crystal & space group & system & theory & result \\
\hline
Co$_{2}$Sn$_{13}$ & P-1 & Ge substitutional on Sn (site 1 of 7), 1 in 26 & DFT (PBEsol) & density of states within about 0.4 eV of the Fermi level 0.431 states/eV per atom \\
β-tungsten monoboride & - & vanadium substitutional on W, 1 in 14 & r2SCAN meta-GGA & density of states within about 0.4 eV of the Fermi level 0.366 states/eV per atom \\
La$_{2}$Pt$_{3}$PdSn$_{2}$ & P3m1 & - & TASK & density of states within about 0.4 eV of the Fermi level 0.518 states/eV per atom \\
TiVN & Cmmm & - & mBEEF & density of states within about 0.4 eV of the Fermi level 0.711 states/eV per atom \\
NbWMo$_{2}$Te$_{8}$ & Pm & As substitutional on Te (site 7 of 8), 1 in 32 & HSE06+D3(BJ) & density of states within about 0.4 eV of the Fermi level 0.235 states/eV per atom \\
Ca$_{2}$IrSn$_{8}$ & P4/mmm & Sr substitutional on Ca, 1 in 8 & HSE06 hybrid DFT & density of states within about 0.4 eV of the Fermi level 0.320 states/eV per atom \\
TaIrCoAl & P4mm & - & HSE06 hybrid DFT & density of states within about 0.4 eV of the Fermi level 0.436 states/eV per atom \\
MgY3Sc3Se8 & R-3m & neutral Sc vacancy, 30-atom cell & HSE06 hybrid DFT & density of states within about 0.4 eV of the Fermi level 0.218 states/eV per atom \\
Zr$_{4}$Co$_{7}$Ge$_{6}$ & Im-3m & In substitutional on Zr, 1 in 8 & DFT-LDA & density of states within about 0.4 eV of the Fermi level 0.562 states/eV per atom \\
Cr$_{3}$W$_{3}$Pt$_{2}$ & R32 & - & DFT-LDA & density of states within about 0.4 eV of the Fermi level 1.107 states/eV per atom; spin polarisation near the Fermi level -8.33 %; largest spin moment on one atom 0.587 μB \\
AuAl & Pnma & Fe substitutional on Au, 25% Fe & DFT-LDA & density of states within about 0.4 eV of the Fermi level 0.478 states/eV per atom; spin polarisation near the Fermi level -40.94 %; net spin moment of the cell 1.362 μB; largest spin moment on one atom 1.486 μB \\
HfTaV$_{2}$Ge$_{2}$ & P4mm & Ti substitutional on Hf, 1 in 4 & optPBE-vdW & density of states within about 0.4 eV of the Fermi level 0.517 states/eV per atom \\